Formula, Space group, Case, Functional, Result
TiPtSTe3, P3m1, "P at the S position, on 1 of 4 sublattice sites", r2SCAN+D3(BJ), energy of substitution 1.34 eV
Sc6AlSn, P4/mmm, -, LDA, density of states within about 0.4 eV of the Fermi energy 1.453 states/eV per atom